Simulation summary

CrAl₂ (space group Pnma), spins alternating (010) planes / DFT (LDA) (remark: doubtful: it includes the strain energy of another functional's geometry) / energy relative to the ferromagnetic start: 170.1 meV per Cr atom
Cs2LiCrH6 (space group P-3m1), spins alternating (10-10) planes / vdW-DF2 (remark: doubtful: it includes the strain energy of another functional's geometry) / energy relative to the ferromagnetic start: -0.21 meV per Cr atom